Simulation summary

SevenNet-l3i5 (machine-learned potential) predicts that In2GaScN4 (space group I-4, No. 82) has a formation energy from the elements of -0.48 eV per atom. PET-OMat-S (machine-learned potential) gives Hf2VSe6 (space group P-3m1, No. 164) (remark: doubtful: it includes the strain energy of another functional's geometry) a formation energy from the elements of -1.07 eV per atom. PBE gives NiV2 (space group Fm-3m, No. 225) a formation energy from the elements of 0.46 eV per atom. SevenNet-0 (machine-learned potential) gives HfZr2N3 (space group C2/m, No. 12) a formation energy from the elements of -1.74 eV per atom. PET-OMat-S (machine-learned potential) gives Ta3CP2 (space group R32, No. 155) a formation energy from the elements of -0.54 eV per atom. PBE predicts that BiRuO3 (space group R3c) has a formation energy from the elements of -0.93 eV per atom. PBEsol+D3(BJ) predicts that Al4TeSe2S (space group P3m1) (remark: doubtful: it includes the strain energy of another functional's geometry) has a formation energy from the elements of -0.54 eV per atom. PBEsol predicts that CoRhPt2Cu2 (space group Pmm2) has a formation energy from the elements of 0.00 eV per atom. PET-OMAD-S (machine-learned potential) predicts that WSTe (space group R3m, No. 160) (remark: doubtful: it includes the strain energy of another functional's geometry) has a formation energy from the elements of -0.42 eV per atom. PBE predicts that NbZr2TiO8 (space group P-4m2, No. 115) has a formation energy from the elements of -3.01 eV per atom. PET-MAD-S 1.6 (machine-learned potential) predicts that In4Sb3As (space group P-43m) has a formation energy from the elements of -0.26 eV per atom. PBE+U predicts that Ca3GdNiO6 (space group R-3c, No. 167) has a formation energy from the elements of -2.84 eV per atom. PBEsol predicts that MgMnSe2 (space group I4_1/amd, No. 141) (remark: doubtful: it includes the strain energy of another functional's geometry) has a formation energy from the elements of -0.81 eV per atom. PBE+U predicts that Gd6Pd7Ga8Al8 (space group Fm-3m, No. 225) has a formation energy from the elements of -0.68 eV per atom. PET-OMAD-S (machine-learned potential) gives Pb2CaCl6 (space group I4/mmm, No. 139) a formation energy from the elements of -1.44 eV per atom. r2SCAN+rVV10 gives NaAl2As2 (space group R-3m, No. 166) a formation energy from the elements of -0.35 eV per atom. vdW-DF2 predicts that monoclinic ferroelectric SnPS3 (remark: doubtful: it includes the strain energy of another functional's geometry) has a formation energy from the elements of -0.54 eV per atom. PBE predicts that Ti2CdPb (space group Pmmm, No. 47) has a formation energy from the elements of 0.05 eV per atom. rSCAN predicts that ZrHfSi2 (space group Pm, No. 6) (remark: doubtful: it includes the strain energy of another functional's geometry) has a formation energy from the elements of -0.93 eV per atom. SevenNet-0 (machine-learned potential) predicts that In2Ga3AlP6 (space group P3m1, No. 156) has a formation energy from the elements of -0.37 eV per atom. optB88-vdW predicts that Sc2BAl3N6 (space group Cm, No. 8) (remark: doubtful: it includes the strain energy of another functional's geometry) has a formation energy from the elements of -1.67 eV per atom. SevenNet-0 (machine-learned potential) gives B2NAs (space group P-6m2) (remark: doubtful: it includes the strain energy of another functional's geometry) a formation energy from the elements of 0.72 eV per atom. PET-OMat-S (machine-learned potential) predicts that In2CoNiBi2 (space group R3m, No. 160) has a formation energy from the elements of 0.06 eV per atom. PBEsol predicts that Li3Zr2Ir3B (space group R3m, No. 160) has a formation energy from the elements of -0.38 eV per atom.